{"compound": "Si: silicon with 3 Si added, in charge state +2, structure 7e4287", "method": "PBEsol", "E − E_initial [eV]": -0.75}
{"compound": "H-terminated diamond (111) under +3% strain", "method": "PBEsol", "energy of grafting [eV per site]": 0.000}
{"compound": "β-Ga2O3", "space_group": "C2/m", "method": "an optimally tuned hybrid (PBE-based)", "tuned SR EXX fraction [%]": 27.6, "⟨r²⟩ − ⟨r⟩² of the Wannier function used for tuning [Å²]": 1.04}
{"compound": "intermetallic Sm3Ni2RuAl3", "space_group": "P-62m, no. 189", "system": "(10-10) facet, no spin", "method": "r2SCAN", "surface energy γ [J/m²]": 1.39}